With r²SCAN with HSE06's shift, we obtain for glassy (HfO₂)₀.₇₆₅(Al₂O₃)₀.₂₃₅ (remark: a learned potential made the glass) a calculated band gap energy by the Tauc method of 5.609 eV and an index of refraction at 633 nm of 1.964.
Calculations on amorphous Hf66Sr34 oxynitride with 14% N with r²SCAN with HSE06's shift (remark: a learned potential made the glass) yield a calculated band gap energy by the Tauc method of 4.222 eV and an index of refraction at 633 nm of 2.045.
With r²SCAN with HSE06's shift, we obtain for glassy Si₀.₅₇Al₀.₃₄B₀.₀₉O₁.₁₉N₀.₃₉₇ (remark: a learned potential made the glass) a calculated band gap energy by the Tauc method of 5.651 eV and an index of refraction at 633 nm of 1.664.
Calculations on amorphous Nb48Hf30Ta14Ti8 oxide with r²SCAN with HSE06's shift (remark: a learned potential made the glass) yield a calculated band gap energy by the Tauc method of 4.315 eV and an index of refraction at 633 nm of 2.096.
With r²SCAN with HSE06's shift, we obtain for amorphous Ta59Al25Hf16 oxide (remark: a learned potential made the glass) a calculated band gap energy by the Tauc method of 4.824 eV and an index of refraction at 633 nm of 1.979.
With r²SCAN with HSE06's shift, we obtain for glassy (SiO₂)₀.₉₃₆(P₂O₅)₀.₀₆₄ (remark: a learned potential made the glass) a calculated band gap energy by the Tauc method of 7.937 eV and an index of refraction at 633 nm of 1.493.
Calculations on glassy Ge₁₆Sb₄₈Te₃₆ with r²SCAN with HSE06's shift (remark: a learned potential made the glass; this method failed a lab check: Tauc gap, between like materials) yield a calculated band gap energy by the Tauc method of 0.426 eV.
With r²SCAN with HSE06's shift, we obtain for amorphous Ta72W28 oxide (remark: a learned potential made the glass) a calculated band gap energy by the Tauc method of 4.189 eV and an index of refraction at 633 nm of 2.049.
With r²SCAN with HSE06's shift, we obtain for amorphous Ta61Ti26Al13 oxide (remark: a learned potential made the glass) a calculated band gap energy by the Tauc method of 4.428 eV and an index of refraction at 633 nm of 2.101.
With r²SCAN with HSE06's shift, we obtain for glassy Al₀.₆₇Si₀.₂₆B₀.₀₇O₀.₆₈₄N₀.₆₃₁ (remark: a learned potential made the glass) a calculated band gap energy by the Tauc method of 4.798 eV and an index of refraction at 633 nm of 1.848.
With r²SCAN with HSE06's shift, we obtain for amorphous La57Zr43 oxynitride with 40% N (remark: a learned potential made the glass) a calculated band gap energy by the Tauc method of 3.075 eV and an index of refraction at 633 nm of 2.400.
Calculations on glassy (B₂O₃)₀.₅₇(Al₂O₃)₀.₄₃ with r²SCAN with HSE06's shift (remark: a learned potential made the glass) yield a calculated band gap energy by the Tauc method of 7.099 eV and an index of refraction at 633 nm of 1.568.
With r²SCAN with HSE06's shift, we obtain for glassy Ge₂₀Te₆₇S₁₃ (remark: a learned potential made the glass; this method failed a lab check: Tauc gap, between like materials) a calculated band gap energy by the Tauc method of 0.663 eV.
With r²SCAN with HSE06's shift, we obtain for glassy (BaO)₀.₃₃(SiO₂)₀.₃₃(ZrO₂)₀.₂₄₂(La₂O₃)₀.₀₉₉ (remark: a learned potential made the glass) a calculated band gap energy by the Tauc method of 5.607 eV and an index of refraction at 633 nm of 1.848.
Calculations on glassy (Al₂O₃)₀.₆₁₃(HfO₂)₀.₂₄₂(SiO₂)₀.₁₄₅ with r²SCAN with HSE06's shift (remark: a learned potential made the glass) yield a calculated band gap energy by the Tauc method of 5.922 eV and an index of refraction at 633 nm of 1.741.
With r²SCAN with HSE06's shift, we obtain for amorphous Si83Sr17 oxynitride with 76% N (remark: a learned potential made the glass) a calculated band gap energy by the Tauc method of 4.681 eV and an index of refraction at 633 nm of 1.924.
Calculations on amorphous Al75B15Si10 oxide with r²SCAN with HSE06's shift (remark: a learned potential made the glass) yield a calculated band gap energy by the Tauc method of 5.883 eV and an index of refraction at 633 nm of 1.630.
Calculations on glassy Ge₂₆As₃₆Se₃₈ with r²SCAN with HSE06's shift (remark: a learned potential made the glass; this method failed a lab check: Tauc gap, between like materials) yield a calculated band gap energy by the Tauc method of 1.184 eV.
Calculations on amorphous B26Si26Al25Ba23 oxide with r²SCAN with HSE06's shift (remark: a learned potential made the glass) yield a calculated band gap energy by the Tauc method of 6.307 eV and an index of refraction at 633 nm of 1.596.
With r²SCAN with HSE06's shift, we obtain for glassy (ZrO₂)₀.₄₂₆(HfO₂)₀.₃₉₁(Ta₂O₅)₀.₁₈₃ (remark: a learned potential made the glass) a calculated band gap energy by the Tauc method of 4.895 eV and an index of refraction at 633 nm of 2.135.
Calculations on glassy (Al₂O₃)₀.₂₅₈(HfO₂)₀.₂₅₂(TeO₂)₀.₄₉₁ with r²SCAN with HSE06's shift (remark: a learned potential made the glass) yield a calculated band gap energy by the Tauc method of 4.083 eV and an index of refraction at 633 nm of 1.974.
With r²SCAN with HSE06's shift, we obtain for amorphous Al38Hf37Zr25 oxynitride with 42% N (remark: a learned potential made the glass) a calculated band gap energy by the Tauc method of 3.430 eV and an index of refraction at 633 nm of 2.279.
With r²SCAN with HSE06's shift, we obtain for amorphous Si58Al32B10 oxide (remark: a learned potential made the glass) a calculated band gap energy by the Tauc method of 6.815 eV and an index of refraction at 633 nm of 1.512.
With r²SCAN with HSE06's shift, we obtain for glassy Ge₇Se₈₆S₇ (remark: a learned potential made the glass; this method failed a lab check: Tauc gap, between like materials) a calculated band gap energy by the Tauc method of 1.532 eV.